First-principles data

| Crystal | Case | Theory | Remark | Pseudocubic short-axis length [Å] | Middle pseudocubic lattice parameter [Å] | Length of the longest pseudocubic cell edge [Å] |
|---|---|---|---|---|---|---|
| antipolar orthorhombic (Pbca) Hf0.5Zr0.5O2 with Ti on 12.5% of the cation sites | clamped to the polar phase's (001) plane at 0% biaxial strain, in its own lowest orientation, one quasi-random Hf14Zr14Ti4O64 cell | DFT-LDA | not checked against measurements | 4.931 | 4.953 | 5.171 |